| compound | case | method | remark | shortest Cl_ads–Mo_surf bond distance [angstrom] |
|---|---|---|---|---|
| SiMe3Cl adsorbed on Mo(110), with half a layer of O in threefold hollows (2×1) | non-dissociative adsorption, θ = 0.89 nm⁻² | rev-vdW-DF2 | at best metastable, as a reacted form is lower in r2SCAN+rVV10 | 2.82 |